Calculations on MgZr2In (I4/mmm, No. 139) with r²SCAN yield an absorption cross section per unit volume of a small sphere in water from 400 to 700 nm of 15 μm²/μm³ and an absorption cross section per unit volume of a small sphere in water from 700 to 1350 nm of 6.6 μm²/μm³.
Calculations on Nb12PtAu3 (Pmmm, No. 47) with r²SCAN yield an absorption cross section per unit volume of a small sphere in water from 400 to 700 nm of 10 μm²/μm³ and an absorption cross section per unit volume of a small sphere in water from 700 to 1350 nm of 3.1 μm²/μm³.